Task: estimate the DFT-PBEsol result for hexagonal Mn1 Se1 (P63/mmc) (remark: not the ground state).
Answer: density of states within about 0.2 eV of the Fermi level 0.802 states/eV per atom, mean Fermi velocity 3.925 10⁵ m/s, spin polarisation near the Fermi level -11.80 % and largest spin moment on one atom 3.428 μB

Q: What does AM05 give for hexagonal Ag2 In1 (P63/mmc)?
A: The density of states within about 0.2 eV of the Fermi level is 0.227 states/eV per atom.